According to transition-state theory on rev-vdW-DF2//r²SCAN+rVV10, the reaction MoO2Cl2 → MoO2Cl* + Cl* at a full inhibitor layer of acetic acid (bound by AcOH → C2H3O2* + ½ H2; 7.6 per nm²), less one molecule per cell, on Ru (0001), bare (surface cell area 1.57 nm², p = 10 Pa) (remark: not checked against measurements; from a constrained structure, not a true saddle; the adsorbed precursor is ionized, so this holds only at about one per cell; the top may be a constrained point on the way into the layer; with estimated vibrations) has a decadic logarithm of the rate coefficient in s⁻¹ for reaction out of the adsorbed state at 400 °C of 9.6.

At the transition-state theory on rev-vdW-DF2//r²SCAN+rVV10 level, HfCl4 adsorbed on a full inhibitor layer of ethanol (bound by EtOH → C2H5O* + ½ H2; 4.7 per nm²), less one molecule per cell, on Cu (111), bare (surface cell area 1.48 nm², p = 10 Pa) (remark: not checked against measurements; includes a rearrangement of the surface; the inhibitors move aside, over an unknown barrier; with estimated vibrations) shows a log10 of the equilibrium fractional coverage of the molecular (non-dissociated) precursor state at 250 °C, ignoring its reactions of 0.0.

At the DD-PBE0 level, interstitial H in amorphous In-Ga-Zn oxide (In:Ga:Zn = 1:1:2) (mean over sites, Fermi level at the conduction band minimum, against ½H2) (remark: a learned potential made the glass; not checked against measurements) shows an energy required to form the defect in charge state +1 of -0.32 eV and a formation energy in charge state -1 (hydride configurations only for charge -1) of 0.56 eV.

At the ωB97M-V/SMD//B3LYP-D4 with no outer waters level, the aqueous conversion of [CuI(H2O)4]⁺ (square pyramidal, doublet) to [CuI(H2O)5]⁺ (octahedral, doublet) (balanced with H2O(l)) (remark: not checked against measurements) shows a standard Gibbs energy change at 25 °C of 2.4 kJ mol⁻¹.

According to LAK on r²SCAN geometries, a Zn atom (neighbours O at 1.87, 1.93 and 2.01 Å; nearest metal Zn at 3.00 Å; 2.25 Å from the defect) at an O vacancy (charge +1; the missing O was bonded to 1 In, 1 Ga and 2 Zn; nearest metals Ga at 2.0 Å, Zn at 2.1 Å, Zn at 2.3 Å, In at 2.6 Å and Ga at 3.3 Å) in amorphous multicomponent oxide with In, Ga and Zn cations in a mole ratio of 3:1:2 (remark: not checked against measurements; a learned potential made the glass; the isotropic part lacks core polarization; this form is never the stable one in HSE06) has a ⁶⁷Zn isotropic hf coupling of 17.1 MHz, a ⁶⁷Zn hyperfine principal value (smallest in magnitude) of 10.9 MHz, a ⁶⁷Zn hyperfine coupling A$_{yy}$ (intermediate-magnitude principal value) of 13.4 MHz and a ⁶⁷Zn hyperfine coupling A$_{zz}$ (largest-magnitude principal value) of 27.0 MHz.

According to r²SCAN, a Ga atom (with a share of the trapped electrons; neighbours O at 1.85, 1.91 and 1.93 Å; nearest metal In at 2.60 Å; 2.54 Å from the defect) at interstitial H (charge -1; as a hydroxyl; nearest metals Ga at 2.5 Å, In at 2.6 Å, In at 2.8 Å, In at 2.8 Å and In at 3.1 Å) in low-density a-InGaZnO$_4$ (ρ = 5.24 g/cm³) (remark: such values missed their lab check; a learned potential made the glass; metals trap two of the electrons, and in HSE06 such forms are almost never as stable as charge +1) has a ⁷¹Ga C_Q of -26.5 MHz and an EFG asymmetry parameter η of 0.48.

According to r²SCAN+rVV10, (Be, Hf)-codoped w-AlN with Be on 4.17% and Hf on 4.17% of cation sites (stress-free, Al$_{44}$Be$_2$Hf$_2$N$_{48}$ SQS supercell, one configuration) has a longitudinal acoustic velocity along c (open circuit) of 10.20 km s⁻¹.

According to LAK + Boltzmann transport with a constant mean free path, hexagonal Nb$_3$Se$_4$ in P6$_3$/m, No. 176 (at the r2SCAN equilibrium geometry) (remark: not checked against measurements) has an orbital MR (B ⊥ I, Bλ = 100 T nm, three-axis average) of 1.4 %, an orbital MR (B ⊥ I, Bλ = 1000 T nm, three-axis average) of 54 %, a relative resistivity change from orbital motion in a longitudinal magnetic field, averaged over three axes at Bℓ = 100 T nm of 0.80 % and a relative resistivity change from orbital motion in a longitudinal magnetic field, averaged over three axes at Bℓ = 1000 T nm of 27 %.

According to ωB97M-V//ωB97X-D3(BJ), the gas-phase reaction Hf(CH3O)(MeCp)2(CH3) + B(OH)(OSiH3)2 → Hf(OB(OSiH3)2)(CH3O)(MeCp)(CH3) + MeCpH (second reactant: a molecular model of boron's hydroxyl; surface modeled: silica; MeCpH: 1-methylcyclopentadiene) (remark: not checked against measurements) has a ΔH$_{rxn}$ at 298 K of -13.4 kJ mol⁻¹, a Gibbs free energy of reaction at 100 °C and 1 bar of -17.6 kJ mol⁻¹, a Gibbs free energy of reaction at 200 °C and 1 bar of -17.9 kJ mol⁻¹, a Gibbs free energy of reaction at 300 °C and 1 bar of -18.0 kJ mol⁻¹ and a Gibbs free energy of reaction at 400 °C and 1 bar of -18.0 kJ mol⁻¹.

According to RPBE ΔSCF on r²SCAN+rVV10 geometries, a Si atom (bonded to 3 H and N; one of 2 alike) of gaseous disilazane (single molecule in vacuum) has a binding energy E$_b$ of the silicon 2p3/2 level with respect to the vacuum level on a scale anchored to one measured peak of 107.03 eV and a Si 2p3/2 CLS relative to Si coordinated to 4 H in an isolated SiH$_4$ molecule of -0.07 eV.

At the HISS level, a vacant O site in ZnO (total magnetization (μB): 1 for q = +1, 0 for q = 0) (remark: one charge is never the lowest (negative U); such values missed their lab check) shows a luminescence band width at 0 K for capture of a hole by the defect with charge 0 of 0.43 eV.

According to PBE0-D3(BJ), the gas-phase reaction GaH2Cl → GaH2 + Cl has a Ga-Cl internuclear distance to the outgoing ligand in the undissociated reactant of 2.142 Å, a total Mayer-Wiberg bond order to the leaving ligand of 1.00, a relaxed bond force constant k$_{relaxed}$ for the bond that dissociates of 233 N/m, a Q$_{Bader}$(L), L = leaving ligand, reactant geometry of -0.61 e and an electronic dissociation energy with fragments kept at their geometries in the reactant of 455 kJ mol⁻¹.

At the rev-vdW-DF2 on r²SCAN+rVV10 geometries level, Re single atom + 21.8° 5/7 tilt GB (B-B bonds) in free-standing h-BN monolayer (remark: the same calculation in r2SCAN+rVV10 missed its lab check; a second code binds it more weakly) shows an E$_b$ at the lowest-energy site, relative to the free atom (positive = bound) of 1.40 eV and an energy at the top of the pass-through barrier, relative to the atom far from the sheet of 0.27 eV.

According to RPBE ΔSCF on r²SCAN+rVV10 geometries, a Sb atom (bonded to 3 I) of gaseous antimony triiodide (SbI3) (single molecule in vacuum) (remark: its lab check passed, but lacked some of these elements; its calibration, in a metal, may not carry over) has a binding energy E$_b$ of the antimony 3d5/2 level with respect to the vacuum level on a scale anchored to one measured peak of 536.40 eV.

At the scalar-relativistic PBE0 level, a neutral Li atom interacting with a neutral Tc atom in vacuum (energies in the center-of-mass system, collision at zero impact parameter, lowest state found) (remark: not checked against measurements) shows a r$_{min}$(E = 1 eV) of 1.720 Å, a r$_{min}$(E = 3 eV) of 1.478 Å, a r$_{min}$(E = 10 eV) of 1.188 Å, a r$_{min}$(E = 30 eV) of 0.955 Å, a r$_{min}$(E = 100 eV) of 0.705 Å and a r$_{min}$(E = 300 eV) of 0.4993 Å.

According to HSE, a Ga vacancy with added 2 H near the interface of amorphous HfO$_2$ on amorphous InGa$_3$Zn$_2$O$_8$ (distance from interface 1 into the amorphous InGa$_3$Zn$_2$O$_8$: 3.0 Å) (remark: one site in one model; the passivant doesn't stay bonded at the defect; includes a wider rearrangement of the stack; an unsure charge correction; this method missed its lab check) has an ε(+2/-1) − E$_{VBM}$, a-InGa$_3$Zn$_2$O$_8$ of 1.85 eV.

According to PBE0-D3(BJ), gaseous GeMe2(OH)2 has a d(Ge-C), centre to ligand of 1.929 Å, a d(Ge-O), centre to ligand of 1.782 Å, an IAO net atomic charge on the central germanium atom of 1.39 e and a QTAIM atomic charge q(Ge) at the central atom of 2.04 e.

According to HSE, an O atom (bonded to 4 Al at 1.86 to 2.05 Å; 5.2 Å from the defect's centre; 5.2 Å into the amorphous Al2O3 from the interface) at an O vacancy (charge +2; 5.8 Å into the amorphous Al2O3 from the interface) in a stack of cation-terminated In$_{0.5}$Ga$_{0.5}$As(001) capped with Al$_2$O$_3$ (remark: one small model of the interface; the alloy is an ordered stand-in; atoms move off their sites) has a ground-state IAO charge of O of -0.85 e.

According to transition-state theory on rev-vdW-DF2//r²SCAN+rVV10, the reaction C4H12NOSi* + H* → C4H13NOSi at a full inhibitor layer of bis(dimethylamino)dimethylsilane (bound by SiMe2(NMe2)2 + H* → SiC4H12N* + C2H7N; 2.0 per nm²) on beta-Si$_3$N$_4$ (0001) with 6.0 OH and 6.0 NH groups per nm² (surface cell area 1.50 nm²) (remark: r2SCAN+rVV10 missed its lab check on layers' densities and losses; the adsorbed product is no minimum; the product isn't quite the equation's; the products lie above the transition state; the slab has a lower form) has a log₁₀ of the net reaction rate per surface site (s⁻¹) at 150 °C, side reactions ignored of -27.6, a log₁₀ of the net reaction rate per surface site (s⁻¹) at 250 °C, side reactions ignored of -18.5, a log₁₀ of the net reaction rate per surface site (s⁻¹) at 350 °C, side reactions ignored of -12.3 and a log₁₀ of the net reaction rate per surface site (s⁻¹) at 450 °C, side reactions ignored of -7.9.

At the unimolecular rate theory on CCSD(T)//PBE0-D3(BJ) level, gaseous MoO2Br2 (at 10 Pa with 100 Pa N$_2$ as the bath gas) (remark: the same calculation in ωB97M-V missed its lab check on main-group rates) shows an upper bound on the total one-step unimolecular decomposition rate constant, as log10(k/s⁻¹), at 100 °C of -31.8, an upper bound on the total one-step unimolecular decomposition rate constant, as log10(k/s⁻¹), at 200 °C of -22.0, an upper bound on the total one-step unimolecular decomposition rate constant, as log10(k/s⁻¹), at 300 °C of -15.8 and an upper bound on the total one-step unimolecular decomposition rate constant, as log10(k/s⁻¹), at 400 °C of -11.5.

According to HSE06 on r²SCAN geometries, interstitial H (charge 0; as H on metal; nearest metals Ga at 1.8 Å, In at 2.0 Å, Zn at 2.4 Å, In at 2.5 Å and Ga at 2.8 Å) in amorphous multicomponent oxide with In, Ga and Zn cations in a mole ratio of 3:2:1 (remark: not checked against measurements; a learned potential made the glass; the structure isn't a minimum in HSE06; this form is never the stable one in HSE06) has an rms width of the whole ESR spectrum from In, Ga and H hyperfine coupling of 23.4 mT, an rms width of the whole ESR spectrum from In, Ga and H hyperfine coupling with the dominant nucleus omitted of 16.2 mT and a spin PR (fraction of the ~170-atom supercell) of 0.074.

At the a mean-field microkinetic model on RPBE//rev-vdW-DF2 (worse than guessing on published processes) level, the Mo$_3$Si film grown by thermal ALD from sequential MoCl$_5$ and SiH$_2$Cl$_2$ exposures, in that order, on Si-terminated Mo$_3$Si(110) (doses: 10 Pa for 2 s then 100 Pa for 10 s, with 5 s purges) (remark: this model missed its lab check; some by-products' volatility is assumed; etching; that may be false, as this functional puts deposition too far uphill; the amount may depend on the film's assumed reach) shows a net Mo deposition per ALD cycle at 200 °C of -1.6 atoms/nm², a net Si deposition per ALD cycle at 200 °C of -0.55 atoms/nm², a net Mo deposition per ALD cycle at 300 °C of -11 atoms/nm², a net Si deposition per ALD cycle at 300 °C of -3.8 atoms/nm², a net Mo deposition per ALD cycle at 400 °C of -11 atoms/nm² and a net Si deposition per ALD cycle at 400 °C of -3.8 atoms/nm².

At the ωB97M-V/SMD//B3LYP-D4 with no outer waters level, the uncharged aqueous species [RuF3(H2O)3] (octahedral, doublet) shows a highest occupied orbital eigenvalue ε$_H$ of -8.827 eV, a LUMO level (possibly a diffuse orbital) of -0.105 eV, a solvation energy from a continuum solvent model of -233.3 kJ mol⁻¹ and an electric dipole moment (μ) of 13.07 D.

At the harmonic transition-state theory on optB88-vdW//rev-vdW-DF2 level, dissociation of adsorbed CH$_3$C(CH$_3$)C(CH$_3$)CH$_3$ into CH$_3$C(CH$_2$)C(CH$_3$)CH$_3$* and H* on Al-terminated RuAl(100) (remark: the same calculation in rev-vdW-DF2 missed its lab check on barriers) shows a log10 of the forward rate constant in s⁻¹ at 200 °C of 3.5, a log10 of the forward rate constant in s⁻¹ at 300 °C of 5.2, a log10 of the forward rate constant in s⁻¹ at 400 °C of 6.3, a log₁₀(k_−1/s⁻¹), reverse step, per site with θ = 1 for each reacting adsorbate, T = 300 °C of 0.7 and a log10 of the reaction probability per incident gas molecule at 300 °C of -7.1.